First-principles data

trigonal HfRh$_3$Ga$_2$ (P$\bar{3}$m1, No. 164)
functional: r2SCAN meta-GGA
CIELAB lightness: 72
colour parameter a*: 0.00
b* coordinate in CIELAB colour space: 4
C*$_{ab}$: 4

tetragonal Pr$_2$Ni$_2$Cd (P4/mbm, No. 127)
functional: r2SCAN meta-GGA
CIELAB lightness: 83
colour parameter a*: -1
b* coordinate in CIELAB colour space: 2
C*$_{ab}$: 3

monoclinic Zr$_4$Ir$_3$Pt (Pm, No. 6)
functional: r2SCAN meta-GGA
CIELAB lightness: 76
colour parameter a*: 0.00
b* coordinate in CIELAB colour space: -2
C*$_{ab}$: 2

tetragonal LaY$_5$Al$_4$ (P4/mmm, No. 123)
functional: r2SCAN meta-GGA
CIELAB lightness: 82
colour parameter a*: -1
b* coordinate in CIELAB colour space: 2
C*$_{ab}$: 2